Calculated properties

WReS₃Se, two-dimensional crystal, uniaxial strain εyy = -3%, y in-plane and ⊥ shortest lattice vector | GGA-PBE | lattice constant a 3.304 Å | lattice constant b 5.391 Å | mean distance to the nearest neighbour 2.411 Å | height between the outermost atoms 3.355 Å | shortest distance from Se to its first shell of neighbours 2.505 Å | longest distance from Se to its first shell of neighbours 2.564 Å
aluminum oxide (Al₂O₃) [R3̄], +2% [0001] uniaxial strain | GGA-PBEsol | lattice constant a 4.805 Å | lattice constant c 13.71 Å | density 3.706 g/cm³ | mean distance to the nearest neighbour 1.859 Å | shortest distance from O to its first shell of neighbours 1.841 Å | longest distance from O to its first shell of neighbours 2.006 Å; vs measured: unstrained Al2O3 (phase not stated): density 3.99 g/cm³ (298 K, hexagonal)
famatinite Cu3SbS4 [I-42m], +1.5% biaxial strain in the (001) plane | r²SCAN | lattice constant a 5.452 Å | lattice constant c 10.53 Å | density 4.675 g/cm³ | mean distance to the nearest neighbour 2.316 Å | shortest distance from S to its first shell of neighbours 2.295 Å | longest distance from S to its first shell of neighbours 2.447 Å; vs measured: unstrained Cu3SbS4 (I-42m): a = 5.38 Å (298 K); unstrained Cu3SbS4 (famatinite, I-42m): density 4.687 g/cm³ (299 K, X-ray density)
CuSn₃O₄ [P4mm], ε_biax = -1.6% in the (001) plane | r2SCAN+D3(BJ) | lattice constant a 3.742 Å | lattice constant c 9.163 Å | density 6.260 g/cm³ | mean distance to the nearest neighbour 2.097 Å | shortest distance from Sn to its first shell of neighbours 2.197 Å | longest distance from Sn to its first shell of neighbours 2.214 Å